1. Y2ZrAl6 (P6/mmm): MS0 formation energy -0.52 eV/atom
2. VTi3Si2Ge2 (Pm): GGA-PBEsol density of states within about 0.2 eV of the Fermi level 0.611 states/eV per atom, shear modulus (Hill average) 79.22 GPa, Young's modulus (Hill average) 202.4 GPa, Poisson's ratio (Hill average) 0.277, longitudinal speed of sound in a polycrystal 6.776 km/s, transverse speed of sound in a polycrystal 3.761 km/s
3. Mg4Pt2InAl (P-6m2): r²SCAN volume 18.7 Å³/atom
4. Na3VS2Se2 (Fmm2): r²SCAN lowest optical phonon at the zone centre (negative if imaginary) 68.87 cm⁻¹